First-principles data

At the r2SCAN level, Be on Ga's site in wurtzite GaN in P63mc (in its lowest form at each charge) (remark: not checked against measurements) shows a lowest principal value of the elastic dipole (positive if it expands the crystal) (charge 0) of -5.9 eV, a middle principal value of the elastic dipole (positive if it expands the crystal) (charge 0) of -5.9 eV and a highest principal value of the elastic dipole (positive if it expands the crystal) (charge 0) of -3.3 eV.
At the r2SCAN on r2SCAN+rVV10 geometries level, one He atom in amorphous silicon oxycarbide with 9% C and no H (modelled as Si42C10O64) (remark: not checked against measurements; the glass is a bond-switching model; in some cells the top is approximate, as no saddle converged) shows a barrier to permeation (highest point of the easiest path through the glass, relative to the free gas, median over 5 cells) of 0.16 eV and a barrier to diffusion (highest point of the easiest path through the glass, relative to the lowest site, median over 5 cells) of 0.16 eV.
According to HSE06 ΔSCF on r2SCAN geometries, Sn on Zn's site next to a vacancy of Zn in wurtzite ZnO in P63mc (charge 0, atom: O with 1 Sn at 1.93 Å and 2 Zn at 1.95 Å, 1.9 Å from the defect) (remark: such values missed their lab check) has a core-level O 1s binding-energy shift (relative to the perfect crystal) of 0.20 eV.
At the RPBE level, F substituting for Si in an off-center position in TiSi$_{2}$ in Cmcm, no. 63 (Si (4c), 1NN: Si, 2.51 Å) (remark: not checked against measurements) shows a formation energy relative to that of F's most stable site (extreme Ti-rich limit, where a native defect costs no energy) of 0.21 eV, a formation energy relative to that of F's most stable site (extreme Si-rich limit, where a native defect costs no energy) of 0.93 eV and a formation energy relative to that of F's most stable site (chemical potentials midway between their two extremes) of 0.21 eV.
According to HSE06, Sn on B's site in free-standing monolayer h-BN (remark: such values missed their lab check) has a transition level above valence band (+1/0) of -0.35 eV, a transition level relative to the vacuum level (+1/0) of -6.92 eV, a transition level above valence band (0/-1) of 2.55 eV and a transition level relative to the vacuum level (0/-1) of -4.02 eV.
According to B2GP-PLYP-D3(BJ)//ωB97X-D3(BJ), gaseous OsMe2⁻ (quartet, anion of: dimethylosmium) has an electronic energy of the doublet relative to the quartet of 0.14 eV.
According to r2SCAN+rVV10 with HSE06 band edges, Si$_\text{i}$ in In$_{3}$AlAs$_{4}$ in P$\bar{4}$3m, no. 215 (atomically ordered alloy) (remark: a lower state may be missing; spin-orbit coupling matters here, and is left out) has a transition level above valence band (+2/0) of 0.96 eV and a transition level below conduction band (+2/0) of 0.08 eV.
According to transition-state theory on optB88-vdW//r2SCAN+rVV10, the reaction O-[C4H12NSi]* + MoO2Br2 → O-MoOBr2(O[C4H12NSi])* at a full inhibitor layer of bis(dimethylamino)dimethylsilane (bound by SiMe2(NMe2)2 + H* → SiC4H12N* + C2H7N; 1.8 per nm²), less one molecule per cell, on amorphous Al$_{2}$O$_{3}$ with 7.2 OH per 100 Å² of surface (10 Pa gas pressure, 1.11 nm² cell) (remark: not checked against measurements; an unconfirmed saddle; one patch of a glass that a learned potential made; other bonds change too; the slab has a lower form; with estimated vibrations) has a log10 of the rate constant of the reaction from the adsorbed state in s⁻¹ (400 °C) of 2.6.
According to r2SCAN+rVV10//rev-vdW-DF2, hfac ligand transfer from BH$_{2}$OC(CF$_{3}$)(CHC(CF$_{3}$)(O))* to the Rh(111) surface to give BH$_{2}$* (hfac: hexafluoroacetylacetonate) (remark: not checked against measurements; a bond is so stretched that an adsorbate may be little more than its pieces; the slab's lower magnetic state isn't used) has a reaction energy (each species adsorbed separately) of 0.14 eV.
According to HSE06 ΔSCF on r2SCAN+rVV10 geometries, a surface O atom (bonded to 3 Zr; 1.2 Å below the surface's top heavy atom; one of 9 alike) of surface-hydroxylated m-ZrO$_{2}$($\bar{1}$11) (4.5 OH_br/nm²) (remark: its lab check passed, but had no case like this) has a core-level O 1s binding energy (from the vacuum level, calibrated to one measured line) of 534.06 eV and a core-level O 1s binding-energy shift (relative to the substrate's own line) of -0.58 eV.
At the ωB97M-V//PBE0-D3(BJ) level, the gas-phase reaction BCl2(OEt) → BCl(OEt) + Cl (remark: not checked against measurements) shows a bond dissociation enthalpy at 298 K of 510.9 kJ/mol, a Gibbs energy of reaction at 298 K and 1 bar of 467 kJ/mol, a Gibbs energy of reaction at 500 K and 1 bar of 437 kJ/mol and a Gibbs energy of reaction at 700 K and 1 bar of 408 kJ/mol.
At the ωB97M-V//ωB97X-D3(BJ) level, the gas-phase ion-pair dissociation e⁻ + SiH$_{2}$ClBr → SiHClBr⁺ + H⁻ + e⁻ (remark: not checked against measurements) shows a thermochemical threshold energy at 0 K of 10.71 eV.
At the B2GP-PLYP-D3(BJ)//ωB97X-D3(BJ) level, the gas-phase dissociative ionization e⁻ + SnBr2I → SnBrI⁺ + Br + 2 e⁻ (remark: not checked against measurements) shows a thermochemical threshold energy at 0 K of 10.47 eV.
At the r2SCAN with spin–orbit coupling level, V2B3 in Cmcm (remark: not checked against measurements) shows a product ρλ of resistivity and mean free path (constant mean free path, along a) of 10.3 ×10⁻¹⁶ Ω m², a product ρλ of resistivity and mean free path (constant mean free path, along b) of 13.0 ×10⁻¹⁶ Ω m², a product ρλ of resistivity and mean free path (constant mean free path, along c) of 8.16 ×10⁻¹⁶ Ω m² and a product ρλ of resistivity and mean free path (constant mean free path, averaged over directions) of 10.1 ×10⁻¹⁶ Ω m².
According to r2SCAN-D4/SMD//B3LYP-D4, the cleavage of the Si–C bond in Si(CH$_{2}$SiH$_{3}$)$_{2}$(OH)-CH$_{2}$SiH$_{3}$ (model cluster for SiC or SiCO) by aqueous HF$_{2}$⁻ (microsolvated by 3 extra waters, 1 mol/L etchant, associative route) (remark: this method missed its lab check; the change with temperature is unreliable) has a log10 of the Eyring rate per bond in s⁻¹ (80 °C, 1 mol/L of etchant) of -10.5.
At the r2SCAN+rVV10 level, a Cl atom (in Cl3H2HfO3Si; bonded to Si; one of 3 alike) of the adsorbed product of the step Hf-O-H* + SiCl4 → Hf-O-SiCl3* + HCl (earlier: HfCl4 binds at O-H and loses Cl as HCl, then H2O replaces the grafted group's Cl with OH, releasing HCl (three times)) on α-cristobalite SiO2(101) with 4.9 single silanols per nm² (coverage 0.61 per nm²) (remark: the product may have lower forms) shows a bond length Cl-Si of 2.04 Å and a height above the adsorbate-free surface's top heavy atom of 1.7 Å.
At the r2SCAN+rVV10 level, the reaction GaCl3 → Ga* + Cl* + Cl* + Cl* (in which further bonds part too) on pristine Mo(110) (1.12 nm² surface unit cell) (remark: not checked against measurements; other bonds change too) shows a reaction energy (from the separated reactants to the adsorbed products, with the surface annealed) of -5.30 eV.
At the r2SCAN+rVV10 level, tetragonal Hf$_{0.5}$Zr$_{0.5}$O$_{2}$ in P42/nmc with La at 6.25% of the cation sites, compensating O vacancies at 1.56% and non-compensating O vacancies at 1.56% of the O sites (no applied stress, one SQS realization with cell contents Hf$_{15}$Zr$_{15}$La$_{2}$O$_{62}$) (remark: the tetragonal cell is distorted, and is tetragonal only on average) shows a density of 8.129 g/cm³.
According to RPBE//r2SCAN+rVV10, an inhibitor layer of isopropanol (bound by iPrOH → C3H7O* + ½ H2) on pristine Ru(0001) (1.57 nm² surface unit cell) (remark: r2SCAN+rVV10 missed its lab check on layers' densities and losses) has a saturation coverage (until sites run out or further molecules gain over 0.8 eV less than the first) of 3.2 molecules per nm².
According to r2SCAN, Si$_{3}$Ge:Ga (P-4m2, [Ga] = 3.8×10²⁰ cm⁻³, 3.12% of Ge sites) (ordered alloy, periodic dopants in charge state q = 0, undoped lattice parameters from r2SCAN, w/o SOC) (remark: not checked against measurements) has a shift of the valence band edge on doping (aligned at the host's cores) of 0.070 eV, a spectral weight kept by the valence band edge of 96 %, a share of the valence band edge on Ga of 3.2 %, a shift of the conduction band edge on doping (aligned at the host's cores) of 0.034 eV, a spectral weight kept by the conduction band edge of 99 % and a share of the conduction band edge on Ga of 0.8 %.
According to r2SCAN + a Boltzmann size-effect model, C15 ZrMo2 in Fd-3m ((111) top surface, current along [10-1], single crystal with fully diffuse surfaces) (remark: not checked against measurements; its bulk resistivity comes from a calculation that missed its lab check) has a thin-film resistivity at 295 K (5 nm thick) of 22.4 μΩ cm, a thin-film resistivity at 295 K (10 nm thick) of 17.9 μΩ cm and a thin-film resistivity at 295 K (20 nm thick) of 15.4 μΩ cm.
At the r2SCAN on HSE06 geometries level, H$_\text{i}$ in cubic Y$_{2}$O$_{3}$ (charge 0, spin 1/2, about C3 symmetry, nucleus: Y with 6 O at 2.26 to 2.33 Å and 1 H at 2.44 Å, 2.44 Å from the atom with the most spin, mean of 4 alike) (remark: this charge is never the stable one; the isotropic part lacks core polarization) shows an isotropic ⁸⁹Y hyperfine coupling a of 7.87 MHz and an axial ⁸⁹Y hyperfine coupling b (A∥ = a + 2b) of -0.24 MHz.
According to B2GP-PLYP-D3(BJ)//ωB97X-D3(BJ), gaseous MnO2F (name: fluorodioxomanganese) (remark: not checked against measurements; a ground state's spin is unsure; spin-contaminated) has an adiabatic ionization energy (the cation is rearranged) of 10.14 eV, a vertical electron affinity of 2.79 eV and an anion vertical detachment energy of 3.90 eV.
At the binary-encounter-Bethe (BEB) theory on Hartree-Fock orbitals with an ωB97M-V threshold level, gaseous HfF2Cl2 (name: dichlorodifluorohafnium) (remark: not checked against measurements; Hartree-Fock's electronic state may differ from DFT's) shows an electron-impact ionization rate coefficient (Maxwellian electrons, kT = 2 eV) of 8.4e-17 m³/s, an electron-impact ionization rate coefficient (Maxwellian electrons, kT = 3 eV) of 1.1e-15 m³/s, an electron-impact ionization rate coefficient (Maxwellian electrons, kT = 5 eV) of 9.4e-15 m³/s and an electron-impact ionization rate coefficient (Maxwellian electrons, kT = 10 eV) of 6e-14 m³/s.